| crystal | space group | system | functional | remark | result |
|---|---|---|---|---|---|
| Pd2GaAlGe4Ir4Te6 | P21 | - | r2SCAN+rVV10 | - | mean atomic volume 20.3 Å3/atom |
| TiNi2Pt | Cmcm | neutral Ni vacancy, Ni-rich | r2SCAN | - | E_form 1.63 eV |
| Na2La7 | P-3m1 | - | r2SCAN+rVV10 | - | formation enthalpy 0.01 eV/atom |
| Mo2Mn6Si2B3 | Pmmn | - | r2SCAN | - | formation enthalpy -0.35 eV/atom |
| NiTc2O8 | P213 | - | r2SCAN+U | - | compression modulus 48 GPa |
| Ga13Al14Ge2As27 | R3 | (0001) surface | r2SCAN | may be polar | E_surf 1.13 J/m2 |
| Ca3Ga4O9 | Cmm2 | - | a calculation of effective masses (r2SCAN on HSE06's structure, without spin-orbit coupling) | - | electron DOS mass 0.38 mₑ; hole density-of-states effective mass 6.19 mₑ; average effective mass of holes 5.68 mₑ; closest approach in energy of the next band to the lowest conduction band in the vicinity of the CBM 1.47 eV; m*e along the lightest axis 0.37 mₑ; heaviest principal electron mass 0.41 mₑ |
| ZnBe4Se4S | P21 | (10-2) surface | r2SCAN+rVV10 | - | E_surf 0.65 J/m2 |
| KPt3In | P63/mmc | - | r2SCAN | - | total magnetic moment per atom 0.00 μ_B/atom |
| Sr3CoNbO7 | Aea2 | - | HSE06 | - | calculated min. direct gap 2.55 eV; calculated density 5.42 g cm⁻³; ΔE vs. competing phases 23 meV/atom |
| ThCo2Be3Al6 | P6/mmm | - | r2SCAN | - | calculated density 5.09 g cm⁻³; ΔE vs. competing phases 112 meV/atom; atomization energy per atom 4.32 eV/atom; total DOS at the Fermi energy 0.31 per eV per atom |
| Mn4GaSe4S4 | F-43m | - | r2SCAN+rVV10 | - | calculated density 4.62 g cm⁻³; ΔE vs. competing phases 52 meV/atom; atomization energy per atom 3.85 eV/atom |
| CdBe3Se4 | P21 | (10-1) face | r2SCAN+rVV10 | - | E_surf 0.57 J/m2 |
| yttrium sulfofluoride | P63/mmc | - | r2SCAN | - | total magnetic moment per atom 0.00 μ_B/atom |
| Ti2IrPd2 | I4/mmm | (112) face | r2SCAN | - | E_surf 1.71 J/m2 |
| ThSb3N | P21/m | - | r2SCAN+rVV10 | - | Wulff-shape surface energy Σγ_hkl A_hkl/ΣA_hkl 0.61 J/m2; proportion of the equilibrium particle surface occupied by the dominant facet type 30 %; equilibrium crystal shape (ECS) flatness 1.37; degree of elongation of the equilibrium particle shape 1.35; sphericity of the Wulff shape 0.86; 5 nm particle formation energy -0.675 eV/atom |